DFT results

r2SCAN meta-GGA gives Sc2OSe2 in C2/m an effective mass of holes at 13° to the bc-plane normal of 0.45 m₀, a mh at 13° to [001] of 0.98 m₀ and a hole effective mass along b of 1.2 m₀.
r2SCAN meta-GGA gives LaInO3 (lanthanum indium oxide) in No. 167 a mh* (ab plane) of 1.7 m₀ and a mh* along c of 1.1 m₀.
r2SCAN meta-GGA gives RuSiP3O11 in R-3c a mh* (ab plane) of 7.6 m₀.
r2SCAN meta-GGA predicts that CaCdSiO4 in Pnma has a hole effective mass along b of 1.5 m₀, a mh* along c of 3.2 m₀ and a m*h,a of 5.5 m₀.
r2SCAN+rVV10 gives Rb2SSe3U in No. 71 a hole effective mass along b of 0.54 m₀, a mh* along c of 0.96 m₀ and a m*h,a of 2.0 m₀.
r2SCAN+rVV10 gives C6H9GdO9 in No. 4 a hole effective mass along b of 2.4 m₀, an effective mass of holes at 16° to the bc-plane normal of 4.2 m₀ and a mh at 16° to [001] of 7.2 m₀.
r2SCAN meta-GGA gives RaBi2F12 in P1 a m*h (4° off [1−10]) of 9.2 m₀.
r2SCAN meta-GGA predicts that Cs2Na2ThO4 (cesium sodium thorium oxide) in No. 12 has a mh* (8° from c*) of 3.0 m₀, a valence-band hole effective mass at an angle of 8° to a of 16 m₀ and a hole effective mass along b of 18 m₀.